First-principles data

Crystal	Functional	Remark	Thermochemical threshold energy at 0 K [eV]
gas-phase ion-pair formation e⁻ + TaCl3(OtBu) → TaCl3⁻ + OtBu⁺ (rearranged) + e⁻	PBE0-D3(BJ)//ωB97X-D3(BJ)	not checked against measurements; a ground state's spin is unsure	9.14
gas-phase dissociative electron attachment e⁻ + MoO2Cl(OiPr) → MoOCl(OiPr) + O⁻	B2GP-PLYP-D3(BJ)//ωB97X-D3(BJ)	not checked against measurements	5.28